Calculated properties

crystal  symmetry  system  theory  result
YFeSbO6  C2  -  r²SCAN  phonon mean free path at which the normalized cumulative κL reaches 0.5 (BTE with r2SCAN, T = 300 K) 34.8 nm; fractional four-phonon contribution to the inverse lifetime of heat-carrying phonons at room temperature from Boltzmann transport theory at the r2SCAN level 3.1 %
GaAl2N3  #36  bands: hse06, direction: fastest, kelvin: 300, field: 300, length: 50  ensemble Monte Carlo (on r2SCAN's valleys corrected by HSE06)  electron peak velocity v_peak 2.67 10⁷ cm/s; applied field needed to bring electrons to 90% of their highest drift velocity 240 kV/cm; electric field at peak electron drift velocity 350 kV/cm; electron drift velocity reduction from E_peak to 2E_peak 30 %; electron drift velocity at 300 kV/cm 2.61 10⁷ cm/s; electron ⟨E⟩ at 300 kV/cm 0.264 eV